1. Ba2Bi2CuZnF14 (C2/c): r2SCAN shifted to the HSE06 gap refractive index in the long-wavelength limit 1.57, electronic part of the relative permittivity (εel) 2.46, n(589 nm) 1.58, double refraction at long wavelengths 0.007, 589 nm birefringence 0.007, V-number 76
2. Ba2CdPuS5 (Cmc21): r2SCAN+rVV10 shifted to the HSE06 gap refractive index in the long-wavelength limit 2.48, electronic part of the relative permittivity (εel) 6.13, n(589 nm) 2.62, double refraction at long wavelengths 0.178, 589 nm birefringence 0.332, threshold energy for direct absorption of 1 per micrometer 1.65 eV
3. LuBiO3 (R3c): r2SCAN shifted to the HSE06 gap refractive index in the long-wavelength limit 2.21, electronic part of the relative permittivity (εel) 4.87, n(589 nm) 2.28, double refraction at long wavelengths 0.021, 589 nm birefringence 0.027, V-number 23
4. FrPmSe2 (R-3m): r2SCAN+rVV10 shifted to the HSE06 gap refractive index in the long-wavelength limit 2.31, electronic part of the relative permittivity (εel) 5.34, n(589 nm) 2.47, double refraction at long wavelengths 0.066, 589 nm birefringence 0.088, threshold energy for direct absorption of 1 per micrometer 3.11 eV